DFT results

At the PBEsol ΔSCF on r2SCAN+rVV10 geometries level, a surface O atom (bonded to Zn, and to Si of the adsorbate; accepting an H bond from O; 0.6 Å above the adsorbate-free surface's top heavy atom) beside reacted SiHCl3 (split into Cl2HSi (on O) and Cl (on Zn)) on hydroxyl-terminated wurtzite ZnO(0001) with bridging OH at a surface density of 5.6 nm⁻² (coverage 0.92 per nm²) (remark: its lab check passed, but had no case like this; the slab has an unscreened polarization field; the slab's own field lowers the top's lines by roughly 0.2 eV against the substrate's; other products may be lower) shows a BE(O 1s) relative to E_vac of the surface prior to adsorption (single-line experimental calibration) of 534.26 eV and an O 1s binding energy shift relative to the substrate peak of 0.74 eV.
At the PBEsol on HSE06 geometries level, a substitutional palladium impurity at the magnesium site in MgO (charge +1, spin 1/2, about D4h symmetry, nucleus: Mg with 6 O at 2.07 to 2.15 Å, 3.01 Å from the atom with the most spin, mean of 8 alike) shows a magnesium-25 quadrupole coupling constant eQV_zz/h of 1.71 MHz and a spin-up minus spin-down electron count in the atom's Voronoi cell of -0.001 electrons.